Computed values

According to r²SCAN on r²SCAN+rVV10 geometries, a C atom (in C7H10HfN; bonded to 2 H, N and Hf) of the adsorbed product of the step O-Hf(C5H5)(NMe2)2* → O-Hf(C5H5)(NMeCH2)* + HNMe2 (earlier: HfCp(NMe2)3 binds at O-H and loses NMe2 as HNMe2) on α-cristobalite SiO2(101) with 4.9 single silanols per nm² (coverage 0.61 per nm²) (remark: the product may have lower forms) has a Bader charge of C (ground state) of 0.00 e, a Bader charge of C (with the core hole, counting its charge) of -0.85 e and an adsorbate's gain of Bader electrons with the core hole (which overstates the charge transfer) of 0.13.